Simulation summary

Compound  System  Method  Remark  s-orbital spin population in the atom's PAW sphere [electrons]  p-projected spin density integrated over the atomic PAW sphere [electrons]  d-projected spin population within the atomic PAW sphere [electrons]
amorphous InGaZnO₄  Ga atom (neighbours O at 1.84, 1.85 and 1.89 Å; nearest metal Zn at 2.90 Å; 1.97 Å from the defect) with the most spin in its sphere at an O vacancy holding one H (charge 0; as H on metal; the missing O was bonded to 1 In, 1 Ga and 2 Zn; nearest metals Ga at 2.0 Å, Zn at 2.2 Å, In at 2.3 Å, Zn at 2.4 Å and In at 3.5 Å)  r²SCAN  a learned potential made the glass; it may ionize in a larger cell; this form is never the stable one in HSE06  0.164  0.115  0.000